Computed values

| formula | symmetry | case | method | remark | isotropic hf interaction constant a of ⁶⁹Ga [MHz] | anisotropic part (A∥ − a_iso)/2 of the ⁶⁹Ga hyperfine interaction [MHz] |
|---|---|---|---|---|---|---|
| wurtzite GaN | P63mc | Cd on Ga's site next to Cd on Ga's site, charge +1, spin 3/2, about C1 symmetry, nucleus: Ga with 4 N at 1.94 Å, 3.86 Å from the atom with the most spin | r²SCAN on HSE06 geometries | the isotropic part lacks core polarization; in a test radical the isotropic part was over 25% off the all-electron value | -21.7 | 0.38 |